DFT results

Formula  Case  Functional  Remark  Result
reaction Cu(hfac)2(g) + 2 [Al(N(CH3)2)3]2(g) + 4 H2(g) → CuAl2(s) + 2 Al(N(CH3)2)2(hfac)(g) + 8 HN(CH3)2(g)  hfac: hexafluoroacetylacetonate  r²SCAN+rVV10//rev-vdW-DF2  this method missed its lab check, putting depositions too far uphill  ΔE_elec of reaction 0.71 eV; Gibbs free energy of reaction at 200 °C and 1 bar partial pressure of each gas -2.12 eV; Gibbs free energy of reaction at 300 °C and 1 bar partial pressure of each gas -2.82 eV; Gibbs free energy of reaction at 400 °C and 1 bar partial pressure of each gas -3.50 eV
hybrid organosilica glass (SiCOH) with CH₂ substituted for one in four bridging oxygens (simulation cell Si₃₂C₁₆O₄₈H₃₂)  one NO molecule, energetically preferred site in one glass model, centered 3.08 Å from the nearest atom of the unperturbed network, closest approach N–O at 2.88 Å  r²SCAN+rVV10  not checked against measurements; the glass is a bond-switching model; the search can miss sites where the gas takes an electron or reacts  gas insertion energy E_ins (w.r.t. the free gas, negative for binding) -0.28 eV; zero-point vibrational energy (ZPVE) correction to the solution energy 0.02 eV
gaseous Hf(NMe2)(NEtMe)  name: (dimethylamido)(ethylmethylamido)hafnium  ωB97M-V//ωB97X-D3(BJ)  not checked against measurements  adiabatic ionization energy (rearranged cation) 5.56 eV
amorphous Al₂O₃ surface with an F coverage of 7.2 nm⁻²  reaction Al(CH3)2* + F* + Al(CH3)3(g) → Al(CH3)3* + AlF(CH3)2(g) at a top Al atom (originally bonded to 2 O and 2 F), lateral cell area of 1.11 nm²  RPBE//r²SCAN+rVV10  not checked against measurements; a state may be metastable; one patch of a glass that a learned potential made; the surface is metastable, as it has a lower form  ligand uptake energy (negative = exothermic) 1.29 eV